Simulation summary

At the r2SCAN level, the LaNi2Cu3 (10-10) surface in P6/mmm (spin polarization neglected) shows a surface energy of 1.56 J/m².